Crystal	System	Theory	Remark	Result
SiOₓ glass (x = 1.5, simulated as Si<sub>44</sub>O<sub>66</sub>)	reaction Si-O + NH3 → Si-NH2 + H-O of one molecule with one Si-O bond, a single typical 1.63 Å bond between the attacked Si (bound to 4 O) and the leaving O (bound to 2 Si, bond angle 156°)	r2SCAN+rVV10	the glass is a bond-switching model	zero-point energy correction to the pre-reaction complex energy (relative to the free gas and the empty glass) 0.09 eV; zero-point energy correction to the transition-state energy relative to the free gas and the empty glass 0.07 eV; zero-point contribution to the energy of reaction (referenced to the isolated molecule and pristine glass) 0.09 eV
a-Si:H supercell of composition H<sub>12</sub>Si<sub>108</sub> (hydrogen atomic fraction 10%)	reaction Si-H + NH3 → Si-NH2 + H2 of one molecule with one Si-H bond, one 1.5 Å Si–H bond picked for a low transition state, attacked Si bonded to H at 1.50 Å and Si at 2.35, 2.36 and 2.38 Å, leaving H bonded to 1 Si	r2SCAN+rVV10	a learned potential made the glass; other bonds change too; some cells of the glass have a lower form	zero-point energy correction to the pre-reaction complex energy (relative to the free gas and the empty glass) 0.12 eV
LaAlO<sub>3</sub> with an amorphous structure	reaction La-O + H2 → La-H + H-O of one molecule with one La-O bond, for cleavage of one typical La–O bond of length 2.5 Å, La center bound to 8 O, departing O bound to 1 Al and 3 La, angles at O of 92°, 98° and 104° to the bond	r2SCAN+rVV10	a learned potential made the glass; other bonds change too; includes a lasting rearrangement of the glass	zero-point energy correction to the pre-reaction complex energy (relative to the free gas and the empty glass) 0.18 eV; zero-point contribution to the energy of reaction (referenced to the isolated molecule and pristine glass) 0.18 eV
amorphous GeSe2	reaction Se-Se + CH3OH → Se-OCH3 + H-Se of one molecule with one Se-Se bond, at one 2.35 Å bond picked as typical, with the attacked Se bonded to 1 Se and 1 Ge, and the leaving Se to 1 Se and 1 Ge at an angle of 100° to the bond	r2SCAN+rVV10	a learned potential made the glass	zero-point energy correction to the pre-reaction complex energy (relative to the free gas and the empty glass) 0.04 eV; zero-point contribution to the energy of reaction (referenced to the isolated molecule and pristine glass) -0.05 eV
SnO<sub>2</sub> with an amorphous structure	reaction Sn-O + CH3OH → Sn-OCH3 + H-O of one molecule with one Sn-O bond, for cleavage of one 1.93 Å bond selected for a low transition-state energy, where the attacked Sn has 5 O neighbors and the departing O has 2 Sn neighbors, with an Sn–O–Sn angle of 141°	r2SCAN+rVV10	a learned potential made the glass; other bonds change too	zero-point energy correction to the pre-reaction complex energy (relative to the free gas and the empty glass) 0.19 eV
SiOₓ glass (x = 1.75, simulated as Si<sub>40</sub>O<sub>70</sub>)	reaction Si-O + HCl → Si-Cl + H-O of one molecule with one Si-O bond, a single typical 1.62 Å bond between the attacked Si (bound to 4 O) and the leaving O (bound to 2 Si, bond angle 127°)	r2SCAN+rVV10	the glass is a bond-switching model	zero-point energy correction to the pre-reaction complex energy (relative to the free gas and the empty glass) 0.04 eV; zero-point contribution to the energy of reaction (referenced to the isolated molecule and pristine glass) 0.12 eV
a-C:H (36 at.% H, C<sub>96</sub>H<sub>54</sub>)	reaction C=C + HCl → C(Cl)-CH of one molecule with one C=C bond, at one 1.32 Å bond picked as typical, with the attacked C bonded to 3 C, and the double bond's other C to 1 H and 2 C at angles of 117° and 122° to the bond	r2SCAN+rVV10	the glass is a bond-switching model	zero-point energy correction to the pre-reaction complex energy (relative to the free gas and the empty glass) 0.07 eV; zero-point contribution to the energy of reaction (referenced to the isolated molecule and pristine glass) 0.20 eV
Y<sub>2</sub>O<sub>3</sub> with an amorphous structure	reaction Y-O + NH3 → Y-NH2 + H-O of one molecule with one Y-O bond, at one 2.33 Å Y–O bond chosen for a low-energy product, with the attacked Y bonded to 7 O and the leaving O bonded to 4 Y at 103°, 132° and 139° to the bond	r2SCAN+rVV10	a learned potential made the glass; other bonds change too; includes a lasting rearrangement of the glass	zero-point energy correction to the pre-reaction complex energy (relative to the free gas and the empty glass) 0.11 eV; zero-point energy correction to the transition-state energy relative to the free gas and the empty glass -0.03 eV; zero-point contribution to the energy of reaction (referenced to the isolated molecule and pristine glass) 0.08 eV